{"compound": "CdGaCl₃", "space_group": "Pnma", "method": "r2SCAN+rVV10", "Cd 4d orbital occupancy per atom": 10, "centroid of the occupied Cd 4d PDOS (E_VBM = 0) [eV]": -7.82, "Ga 4s orbital occupancy per atom": 1.9, "centroid of the occupied Ga 4s PDOS (E_VBM = 0) [eV]": -2.71, "Ga 4p orbital occupancy per atom": 0.9, "Cl 3p orbital occupancy per atom": 5.6}
{"compound": "La3Ga2Si3", "space_group": "Cmcm", "method": "r2SCAN", "Ga 4p orbital occupancy per atom": 2.2, "occupied Ga 4p band center relative to the Fermi level [eV]": -3.12, "Si 3p orbital occupancy per atom": 2.8, "occupied Si 3p band center relative to the Fermi level [eV]": -2.99}